First-principles data

Calculations on the (110) surface of zircon-type ScPO4 (I41/amd) (7.0 Å film) with DFT (PBE) yield an electron affinity (EA) of 3.60 eV.

With HSEsol, we obtain for a (001)-oriented surface of tetragonal AgReO4 (I41/a) (8.7 Å film) an electron affinity (EA) of 4.88 eV.